First-principles data

| compound | symmetry | functional | result |
|---|---|---|---|
| HfTa2Al4 | I4/mmm | r2SCAN meta-GGA | shortest Al–Al bond length 2.61 Å; shortest Ta–Ta bond length 2.70 Å; shortest Hf–Al bond length 2.89 Å |
| La12YSn3 | P4/mmm, tetragonal | r2SCAN meta-GGA | shortest La–La bond length 3.57 Å; shortest La–Sn bond length 3.57 Å; shortest La–Y bond length 3.60 Å |
| SrPd4Si12 | Im-3, cubic | r2SCAN meta-GGA | shortest Si–Si bond length 2.36 Å; shortest Pd–Si bond length 2.44 Å; shortest Sr–Si bond length 3.27 Å |
| Cs4K3BaCl8 | R-3m, rhombohedral | r²SCAN+rVV10 | shortest Ba–Cl bond length 3.11 Å; shortest K–Cl bond length 3.14 Å; shortest Cs–Cl bond length 3.46 Å |
| HgSnCl4 | C2/c, monoclinic | r²SCAN+rVV10 | shortest Hg–Cl bond length 2.34 Å; shortest Sn–Cl bond length 2.62 Å |
| TiNiIrPt | Pmmm, orthorhombic | r2SCAN meta-GGA | shortest Ni–Pt bond length 2.64 Å; shortest Ti–Ir bond length 2.64 Å |
| KTiTcS3 | P21/m, monoclinic | r2SCAN meta-GGA | shortest Tc–S bond length 2.31 Å; shortest Ti–S bond length 2.45 Å; shortest K–S bond length 3.10 Å |
| ZnGa2Al | P4/mmm, tetragonal | r2SCAN meta-GGA | shortest Zn–Ga bond length 2.81 Å; shortest Ga–Al bond length 2.84 Å |
| Y8Ge3Te3Se | R-3m, rhombohedral | r²SCAN+rVV10 | shortest Y–Ge bond length 2.85 Å; shortest Y–Se bond length 2.96 Å; shortest Y–Te bond length 3.10 Å |
| Sc3CuN | Cmcm, orthorhombic | r2SCAN meta-GGA | shortest Sc–N bond length 2.23 Å; shortest Sc–Cu bond length 2.73 Å |
| Cs2HgF6 | P63mc, hexagonal | r2SCAN meta-GGA | shortest Hg–F bond length 2.08 Å; shortest Cs–F bond length 3.11 Å |
| Sr2U2O7 | Imma, orthorhombic | r²SCAN+U | shortest U–O bond length 2.09 Å; shortest Sr–O bond length 2.42 Å |
| NbCr4Sn | F-43m, cubic | r2SCAN meta-GGA | shortest Cr–Cr bond length 2.45 Å; shortest Cr–Sn bond length 2.87 Å; shortest Nb–Cr bond length 2.87 Å |
| HfCo4Ni | F-43m | r2SCAN meta-GGA | shortest Co–Co bond length 2.35 Å; shortest Co–Ni bond length 2.77 Å; shortest Hf–Co bond length 2.77 Å |
| TaZn5 | Cmmm, orthorhombic | r2SCAN meta-GGA | shortest Zn–Zn bond length 2.55 Å; shortest Ta–Zn bond length 2.71 Å |
| ScTe5 | Cm, monoclinic | r²SCAN+rVV10 | shortest Te–Te bond length 2.73 Å; shortest Sc–Te bond length 3.00 Å |
| Li2SeO3 | P-1 | r²SCAN+rVV10 | shortest Se–O bond length 1.69 Å; shortest Li–O bond length 1.89 Å |
| LaPdPt4 | F-43m | r2SCAN meta-GGA | shortest Pt–Pt bond length 2.67 Å; shortest La–Pt bond length 3.15 Å; shortest Pd–Pt bond length 3.15 Å |
| Tb4Ir7Ge6 | Im-3m, cubic | r2SCAN meta-GGA | shortest Ir–Ge bond length 2.58 Å; shortest Tb–Ir bond length 2.96 Å |
| Zr2AuZn2 | P4/mbm, tetragonal | r2SCAN meta-GGA | shortest Zn–Zn bond length 2.46 Å; shortest Au–Zn bond length 2.63 Å; shortest Zr–Zn bond length 2.76 Å |
| LaRh3GaB | Cmcm, orthorhombic | r2SCAN meta-GGA | shortest Rh–B bond length 2.04 Å; shortest Rh–Ga bond length 2.41 Å; shortest La–Rh bond length 2.99 Å |
| RbTl2InCl4 | P2/m, monoclinic | r²SCAN+rVV10 | shortest Tl–Cl bond length 3.18 Å; shortest In–Cl bond length 3.19 Å; shortest Rb–Cl bond length 3.21 Å |
| CoV(PO4)2 | P21/m, monoclinic | r²SCAN+U | shortest P–O bond length 1.49 Å; shortest V–O bond length 1.79 Å; shortest Co–O bond length 1.98 Å |
| MnIF2 | C2/m | r²SCAN+U+rVV10 | shortest Mn–F bond length 2.12 Å; shortest I–I bond length 3.25 Å |